DFT results

Formula  Space group  Method  m_e* [m_e]
C18H18O6Zn  C2  r²SCAN+rVV10  5.20
trigonal Al2Rb2As2O7  P-3m1  r²SCAN  1.10
Cr3Ti3Nb2O16  P1  r²SCAN+U  5.70
orthorhombic OsNa5O4N  Cmcm  r²SCAN  2.40
hexagonal GdHS  P-6m2  r²SCAN  0.45
orthorhombic copper thiophosphate  Pmn2_1  r²SCAN  0.85
NaNpGeO5  C2/c  r²SCAN  12.00
tetragonal AlInHgTe4  I-4  r²SCAN+rVV10  0.18
SrSiP2  I-42d  r²SCAN  0.60
monoclinic AgNa5O4  C2/m  r²SCAN  1.30
CsLaSiO4  P21/m  r²SCAN  0.74
La2CrVS6  P21/c  r²SCAN  2.90
NaBa3Nd3Si6O20  Ama2  r²SCAN  0.51
trigonal In3SBr7  P3m1  r²SCAN+rVV10  0.32
Tl2ZrBr2Cl4  C2/m  r²SCAN+rVV10  2.10
monoclinic MnMgP2O7  C2  r²SCAN+U  0.56
monoclinic CuCaSrO3  C2/m  r²SCAN  1.90
monoclinic Cu(C4H4N2)(SCN)  P2_1  r²SCAN+rVV10  13.00
monoclinic IrNiZn2O6  P2_1/c  r²SCAN+U  3.60
triclinic tin(IV) pyrophosphate  P-1  r²SCAN  0.69
cubic AlRbCs2H6  Fm-3m  r²SCAN  0.38
orthorhombic MnRb2GeS4  Fddd  r²SCAN+rVV10  0.80
NaScS2  R-3m  r²SCAN  0.75
phoenicochroite (basic lead chromate)  -  r²SCAN  2.00
LiMnO4  Cmcm  r²SCAN  1.70
monoclinic Hg3CeSe2F6  C2/m  r²SCAN+rVV10  22.00
monoclinic Fe4Bi3LaO12  Pm  r²SCAN+U  6.10
monoclinic Ag2LiBr3  Cc  r²SCAN+rVV10  0.33
tetragonal CaTlLiF6  P4_2nm  r²SCAN  0.89
orthorhombic LiRbCsI3  Cmcm  r²SCAN+rVV10  0.35
monoclinic Cs2CoC2O6  C2/m  r²SCAN+U+rVV10  48.00
RaCo2(PO4)2  R-3  r²SCAN+U  6.40